First-principles data

At the HSE06 level, N on O's site next to interstitial H in alpha-Al2O3 [R-3c] (charge -1, spin 1/2, about C1 symmetry, nucleus: O with 4 Al at 1.87 to 1.98 Å and 1 H at 2.04 Å, 2.04 Å from the atom with the most spin, mean of 2 alike) (remark: this charge is never the stable one) shows a net p-electron spin within the atom's projector augmented-wave sphere of 0.040 electrons. At the rev-vdW-DF2 level, Br_Si in CoSi2(111) (Si termination, depth 1.5 Å) (remark: this method missed its lab check on pure metals; the thin clean slab is slightly more stable with its upper planes slid; metastable, as the impurity lies over 1 eV lower away from the site) shows a reaction energy for substituting Br for Si, consuming HBr(g) and yielding ½ H2(g) and Si(s) of 3.06 eV and an impurity segregation energy, E(this site) − E(same site type 6.1 Å deep) of 0.01 eV. According to HSE06 ΔSCF on r²SCAN geometries, the nearest metal to an H on metal at an O vacancy holding one H (charge +1) in amorphous InGaO_x (In/Ga = 1/5) (remark: not checked against measurements; a learned potential made the glass; some sites include a lasting rearrangement of the glass) has an intersite spread in the chemical shift of the Ga 2p photoelectron binding energy (1σ, restricted to the 6 sites where that atom is Ga) of 0.31 eV. According to PBEsol, polar orthorhombic (Pca21) Hf0.5Zr0.5O2 with Si on 6.25% of the cation sites (one Hf15Zr15Si2O64 quasi-random supercell as a single-domain (001) film, equibiaxial strain of -2%, Voigt axes set with 1 on the long axis and 3 on the polarization vector counted from the fluorite structure) (remark: not checked against measurements) has an elastic modulus C11 of 362 GPa, an elastic modulus C22 of 379 GPa, an elastic modulus C33 of 403 GPa, an elastic modulus C23 of 147 GPa, an elastic modulus C13 of 118 GPa and an elastic modulus C12 of 156 GPa. At the r2SCAN level, a H–O defect pair (H_i–O_As) in B3 aluminium arsenide (ground-state configuration in each charge state) (remark: not checked against measurements) shows a lowest of the three principal elastic dipole components, charge +2, Fermi level pinned to the VBM (positive = lattice dilation) of -4.4 eV, an intermediate principal value of the elastic dipole tensor (positive = expansive) for charge state +2, Fermi level at the VBM of 4.0 eV and a P_max(q = +2, E_F = E_VBM), largest eigenvalue of the elastic dipole tensor (positive = expansion) of 5.3 eV. According to LDA, layered hexagonal phase of AlN with an ytterbium cation fraction of 25%, constrained to stay flat (zero external stress, random alloy modelled by one Al36Yb12N48 SQS) (remark: not checked against measurements) has a ΔE vs. wurtzite (B4) of 162.1 meV per formula unit. According to r²SCAN+rVV10, ZrCp(NMe2)3 adsorbed on β-Si3N4(0001) with 6.0 NH2 and 6.0 NH per nm² (coverage 0.67 × 10¹⁴ cm⁻², molecular state) has a shortest N-H···N hydrogen bond length, from surface H to acceptor N of 2.31 Å, a largest Zr-C bond length change, adsorbed minus free molecule of 0.047 Å and a largest C-N bond length change, adsorbed minus free molecule of 0.010 Å. At the transition-state theory on r²SCAN+rVV10 level, the reaction C3H9Si* + H2O → C3H10OSi + H* at a full inhibitor layer of (dimethylamino)trimethylsilane (bound by SiMe3(NMe2) + H* → SiC3H9* + C2H7N; 3.4 per nm²) on a-TiO2 slab with 4.1 surface OH per nm² (cell footprint 1.46 nm², gas pressure set to 10 Pa) (remark: this method missed its lab check on layers' densities and losses; one patch of a glass that a learned potential made; with estimated vibrations) shows a log10 of the net rate per site in s⁻¹ at 150 °C, ignoring competing reactions of -9.1, a log10 of the net rate per site in s⁻¹ at 250 °C, ignoring competing reactions of -7.2, a log10 of the net rate per site in s⁻¹ at 350 °C, ignoring competing reactions of -5.9 and a log10 of the net rate per site in s⁻¹ at 450 °C, ignoring competing reactions of -5.0. At the a mean-field microkinetic model on rev-vdW-DF2 (worse than guessing on published processes) level, Ru deposition on an Ru(10-15) substrate by thermal ALD with sequential exposures to Ru(C(CH2)3)(CO)3 and HCOOH (doses: 10 Pa for 2 s then 100 Pa for 10 s, with 5 s purges, tmm: trimethylenemethane) (remark: this model missed its lab check; every site acts as a step edge in the model; the precursor already loosens a ligand as it lands; the model has no sink for the precursor's carbon, so any that stays limits growth; no sign that the precursor is stable; rests on which adsorbates are assumed to crowd each other; the precursor may go on decomposing, so the real window may end far lower; the film may be impure; near this end, a gap in growth may be false, as a full layer can jam in the model) shows a high-temperature end of the ALD window for a scan from 50 to 400 °C of 250 °C. According to r²SCAN molecular dynamics, the recoil ejection of Si(OH) from the surface of Si(100)-(2×1), with one OH and one H on each dimer, and every OH on the same side of the row (kick along the outward normal to the group Si(OH) as a whole, which has 3 Si-Si bonds to the surface and whose Si lies 2.04 Å below the highest atom, 1.18 nm² cell at 0 K, one trajectory after a recoil of 8.674 eV) has a force pulling the Si(OH) fragment back toward the surface at 8.67 fs of 3.49 eV/Å, a force pulling the Si(OH) fragment back toward the surface at 19.17 fs of 4.59 eV/Å, a force pulling the Si(OH) fragment back toward the surface at 29.67 fs of 2.98 eV/Å, a force pulling the Si(OH) fragment back toward the surface at 43.17 fs of 1.48 eV/Å, a force pulling the Si(OH) fragment back toward the surface at 59.67 fs of 1.04 eV/Å and a force pulling the Si(OH) fragment back toward the surface at 79.17 fs of 0.99 eV/Å. According to r²SCAN+rVV10, a short-circuited Ru(0001)/wurtzite Al0.67Sc0.33N(0001)/Ru(0001) capacitor (6 cation planes thick, ordered alloy with zigzag chains of the rarer cation, hcp Ru strained to fit the film, abrupt single-domain model, planes counted from the interface that the polarization points away from) (remark: not checked against measurements) has an out-of-plane polar cation–anion displacement in cation layer 1 of 0.51 Å, an out-of-plane polar cation–anion displacement in cation layer 2 of 0.51 Å, an out-of-plane polar cation–anion displacement in cation layer 3 of 0.52 Å, an out-of-plane polar cation–anion displacement in cation layer 4 of 0.52 Å, an out-of-plane polar cation–anion displacement in cation layer 5 of 0.51 Å and an out-of-plane polar cation–anion displacement in cation layer 6 of 0.56 Å. According to rev-vdW-DF2, a 5-layer stack of BN in Ab Bc Ca Ac Cb stacking (bottom-up stacking notation, uppercase anions) (remark: not checked against measurements) has a vertical distance between the adjacent surface atomic planes of layers 1 and 2, counted from the bottom of 3.272 Å, a vertical distance between the adjacent surface atomic planes of layers 2 and 3, counted from the bottom of 3.262 Å, a vertical distance between the adjacent surface atomic planes of layers 3 and 4, counted from the bottom of 3.275 Å and a vertical distance between the adjacent surface atomic planes of layers 4 and 5, counted from the bottom of 3.269 Å. At the LAK on r²SCAN geometries level, an H atom (of a hydroxyl; nearest O at 1.002 and 1.61 Å; its O has Ga at 1.96 Å (which has 3 O), Ga at 2.17 Å (5 O), In at 2.22 Å (5 O)) at an O vacancy holding two H (charge +2; as one H on metal and a hydroxyl; the missing O was bonded to 1 Ga and 2 Zn; nearest metals Ga at 1.8 Å, Zn at 2.5 Å, Zn at 2.8 Å, In at 3.1 Å and Ga at 3.7 Å) in a-InGaZnO4 (low density, 4.75 g/cc) (remark: such values missed their lab check, which had only other elements; a learned potential made the glass) shows a C_Q (e²qQ/h) of ²H of 0.184 MHz and an EFG asymmetry parameter η of 0.02. According to ωB97M-V//r²SCAN+rVV10, the reaction O-Sn(NMe2)3* → O-Sn(NMe2)(NMeCH2)* + HNMe2 (hydrogen transfer between ligands; following O-H* + Sn(NMe2)4 → O-Sn(NMe2)3* + HNMe2; the grafted Sn is bonded to one O of the surface) on α-cristobalite SiO2(101) with 4.9 single silanols per nm² (1.63 nm² cell) (remark: not checked against measurements; a lower path may exist; other bonds change too) has a reverse reaction barrier relative to the adsorbed product state of 2.40 eV. At the rev-vdW-DF2 level, the reaction iPr-dad* → CH3CH(CH3)NCHCHNC(CH3)CH3* + H* on Al/Co-terminated CoAl(110) (iPr-dad: 1,4-diisopropyl-1,4-diazabutadiene) (remark: this method missed its lab check) shows a barrier height from the adsorbed reactant to the transition state of 0.62 eV and a TS energy vs. gas-phase reactant of -2.60 eV. At the r2SCAN level, Na on Ga's site in wurtzite GaN [P63mc] (net spin 1 μB at charge -1 and 0 μB at charge -2) (remark: such energies were too low in their lab check) shows a vertical transition energy for radiative electron capture, initial charge state -1 of 1.13 eV, a vertical optical ionization energy, electron to the conduction band, initial charge state -2 of 1.77 eV, a vertical emission energy for recombination of a valence band hole with the defect in charge state -2 of 0.60 eV and an E_opt (vertical), hole photoionization to the valence band from charge -1 of 1.23 eV. According to r²SCAN-D4//ωB97X-D3(BJ), dissociative electron ionisation of isolated Ni(C2H4)(CO)3 (products: Ni(C2H4)(CO)2, CO⁺, 2 e⁻) (remark: not checked against measurements) has a thermochemical onset at 0 K of 14.79 eV. According to ωB97M-V//ωB97X-D3(BJ), the encounter complex for gas-phase conversion of AlF3 and Al(CH3)2Cl into AlClF2 and Al(CH3)2F by ligand exchange (multiplicity = 1) (remark: not checked against measurements) has a H(298 K) − ΣH(free reactants, 298 K) of -146.7 kJ/mol. According to LC-ωPBE-D3(BJ)/SMD//B3LYP-D4, Si-O bond breaking by H2O, with assistance from NH3, in the water-solvated SiF3-OSiH3 cluster model of SiO2 (plus 3 explicit H2O, etchant conc. 1 M, proceeding associatively on a path other than the lowest found) (remark: this method missed its lab check) has a free energy of activation ΔG_act (25 °C, max. rise from reactants or any prior minimum) of 53.2 kJ/mol. At the PBEsol level, Fe grain boundary diffusion along the Σ9 (221)[1-10] symmetric tilt boundary in fcc Cu (remark: the same calculation in r2SCAN missed its lab check) shows a migration energy of the Fe–vacancy pair on Cu sites along [1-10] of 0.45 eV, a migration energy of the Fe–vacancy pair on Cu sites along [11-4] of 0.45 eV, an E_m^[1-10] (Fe interstitial/interstitialcy) of 0.32 eV and an E_m^[11-4] (Fe interstitial/interstitialcy) of 0.59 eV. According to r²SCAN+rVV10, the 180° polarization domain wall on (10-10) in wurtzite-structure Al0.667Mg0.167Ti0.167N (IDB* zigzag inversion boundary, a single random decoration of 216 lattice sites) (remark: not checked against measurements) has a domain-wall energy of 193 mJ/m² and a mean energy barrier for one-step propagation of a planar domain wall of 375 mJ/m². According to optB88-vdW//rev-vdW-DF2, Ir(EtCp) adsorbed on Al/Ir-terminated IrAl(110) (remark: the same calculation in rev-vdW-DF2 missed its lab check) has a formation energy w.r.t. Ir(s) + CH4(g) + H2(g) of 6.22 eV. According to RPBE on rescaled r²SCAN geometries, cleavage on the (100) plane of TaN [Fm-3m] (cut between atomic planes 2.20 Å apart, with Ta and N outermost on both sides) (remark: not checked against measurements; may be of another magnetic state; in r2SCAN the structure is unstable, or nearly so, even before it's strained) has a rigid W_sep (both faces together, unrelaxed) of 2.93 J/m² and a σ_max of the rigid traction–separation curve (estimated at the r²SCAN peak position) of 31.5 GPa. At the LAK on r²SCAN geometries level, an O atom (bonded to 3 Ga; 3.14 Å from the defect) at an O vacancy (charge +2; the missing O was bonded to 4 Ga; nearest metals Ga at 1.9 Å, Ga at 2.1 Å, Ga at 2.4 Å, Ga at 2.6 Å and Ga at 3.1 Å) in a-Ga2O3 (remark: such values missed their lab check; a learned potential made the glass) shows a ¹⁷O quadrupole coupling C_Q (eQV_zz/h) of 5.01 MHz. According to harmonic transition-state theory on r²SCAN+rVV10//rev-vdW-DF2, the elementary step Ir(CH2CHCH)(CO)3* + * → Ir(CO)3* + CH2CHCH* on Ir(211) (remark: the same calculation in rev-vdW-DF2 missed its lab check on barriers; the barrier may be far too high, as the path may not begin at the reactant's lowest pose; only an estimate, as no saddle converged) has a base-10 logarithm of the forward reaction rate constant in s⁻¹ at 200 °C of 7.2, a base-10 logarithm of the forward reaction rate constant in s⁻¹ at 300 °C of 8.3, a base-10 logarithm of the forward reaction rate constant in s⁻¹ at 400 °C of 9.1 and a log10 of the site-normalized backward rate constant in s⁻¹ at unit coverages, 300 °C of -6.7. According to harmonic transition-state theory on RPBE//rev-vdW-DF2, the CH2C(O)CHC(C)O* + O* → CH2C(O)CC(C)O* + OH* step on the (321) surface of Mo has a base-10 logarithm of the per-site forward rate constant in s⁻¹ at 200 °C and unit coverages of -4.2, a base-10 logarithm of the per-site forward rate constant in s⁻¹ at 300 °C and unit coverages of -1.1, a base-10 logarithm of the per-site forward rate constant in s⁻¹ at 400 °C and unit coverages of 1.0 and a log10 of the site-normalized backward rate constant in s⁻¹ at unit coverages, 300 °C of 5.1. According to r²SCAN+rVV10, a slab model of the orthorhombic Pca21 Hf0.5Zr0.5O2 (001) surface (free-standing, 2 cation layers) (polarization along c, alternating Hf and Zr planes, 1 F⁻ adsorbed on the positive surface and as many O replaced by F on the negative surface per 26 Å² cell) (remark: not checked against measurements; it may have no barrier to the lower form; only metastable) has an average cation Bader charge in cation layer 1 (counted from the positive polar surface) of 2.62 e and an average cation Bader charge in cation layer 2 (counted from the positive polar surface) of 2.64 e. At the PBEsol level, wurtzite-type AlN with magnesium substituted on 4.17% and titanium on 4.17% of the cation sites (single-domain, fully relaxed Al44Mg2Ti2N48 supercell, one special quasi-random structure) (remark: not checked against measurements) shows an e33 of 1.69 C/m2, an e31 of -0.63 C/m2, an e15 of -0.32 C/m2 and an effective thin-film piezoelectric coefficient e31,f of -1.21 C/m2. At the PBE0-D3(BJ)//ωB97X-D3(BJ) level, dissociative electron attachment to gas-phase GeCl2(NH2) producing GeCl2⁻ and NH2 (remark: not checked against measurements) shows a thermochemical onset at 0 K of 0.18 eV. According to LAK on r²SCAN geometries, an O atom (bonded to 2 In, 1 Ga and 1 Zn; 3.93 Å from the defect) at interstitial H (charge -1; as a hydroxyl; nearest metals Ga at 2.4 Å, In at 2.5 Å, Ga at 2.8 Å, Ga at 2.9 Å and In at 3.0 Å) in amorphous In-Ga-Zn-O (In:Ga:Zn = 1:2:1) (remark: such values missed their lab check; a learned potential made the glass; it may ionize in a larger cell; metals trap two of the electrons, and in HSE06 such forms are almost never as stable as charge +1; includes a lasting rearrangement of the glass) has a ¹⁷O quadrupole coupling C_Q (eQV_zz/h) of 3.31 MHz. According to HISS, self-trapped holes (a peroxide at charge +2) in amorphous In2O3 (on atoms within a few Å of an O site at the top of the valence band, originally bonded to In at 2.05 Å, In at 2.07 Å, In at 2.08 Å) (remark: a learned potential made the glass; not checked against measurements, and a related check on crystals missed; a single hole may be bound too weakly; one site in one model; includes a lasting rearrangement of the glass) has an effective two-electron correlation energy (U_eff) of -0.75 eV. At the r2SCAN level, wurtzite Zn0.67Mg0.33O with Sr on 8.33% of the cation sites (stress-free, one quasi-random Zn28Mg16Sr4O48 cell, single domain) (remark: the same calculation in r2SCAN+rVV10 missed its lab check) shows a piezoelectric strain constant d33 of 18.2 pm/V, a piezoelectric strain constant d31 of -8.0 pm/V, a piezoelectric strain constant d15 of -12.4 pm/V and an effective thin-film piezoelectric constant d33,f, clamped in plane, along c of 9.02 pm/V.